Calculated properties

[evGW@r2SCAN] CsSnH in Ama2, +2.25% shear strain between [010] and [100]: calculated smallest direct gap = 1.810 eV
[r2SCAN meta-GGA] Cs₂PtI₂Br₂ in Pmm2: lowest optical phonon at the zone centre (negative if imaginary) = 44.57 cm⁻¹, mean electronic relative permittivity = 2.930, long-wavelength refractive index (mean over directions) = 1.712